Simulation summary

PET-OMAD-S (machine-learned potential) gives triclinic Li₂ZnCdIn₂Se₆ [P1] a bulk elastic modulus of 38 GPa.
PET-OMat-S (machine-learned potential) gives rhombohedral Mg₂HgZn₂S₅ [R3m] a bulk elastic modulus of 58 GPa.
SevenNet-l3i5 (machine-learned potential) gives cubic ScIrCo₄ [F4̄3m] a bulk elastic modulus of 166 GPa.
PBEsol predicts that rhombohedral Mg₃Zn₄S₇ [R3m] has a bulk elastic modulus of 68 GPa.
PET-OMat-S (machine-learned potential) predicts that monoclinic Cd₃Sc₃Sb₃SeS₂ [Cm] has a bulk elastic modulus of 37 GPa.
GFN1-xTB (tight binding) predicts that hexagonal Ge₃C [P6₃mc] has a bulk elastic modulus of 95 GPa.
PBEsol predicts that trigonal SrMgAu₂Zn₂ [P3̄m1] has a bulk elastic modulus of 66 GPa.
SevenNet-0 (machine-learned potential) predicts that monoclinic Sr₄CdAg₃In₄ [Pm] has a bulk elastic modulus of 34 GPa.
SevenNet-l3i5 (machine-learned potential) gives KB2BiO6 [R-3] a bulk elastic modulus of 45 GPa.
PET-MAD-S 1.6 (machine-learned potential) predicts that orthorhombic Na₂AgAuF₈ [Fmmm] has a bulk elastic modulus of 41 GPa.
r2SCAN predicts that orthorhombic AgAlSeTe [I2₁2₁2₁] has a bulk elastic modulus of 51 GPa.
PBEsol gives tetragonal Ag₂Ni₅ [I4/mmm] a bulk elastic modulus of 180 GPa.
PBEsol gives hexagonal YRuGa [P6̄m2] a bulk elastic modulus of 115 GPa.
PBEsol gives Hf3TiC2N2 [P4/mmm] a bulk elastic modulus of 267 GPa.
PET-OMAD-S (machine-learned potential) gives cubic Pd₄Al₃In₅ [P4̄3m] a bulk elastic modulus of 93 GPa.
HSE06 predicts that cubic Zn₆HfO₈ [Fm3̄m] has a bulk elastic modulus of 151 GPa.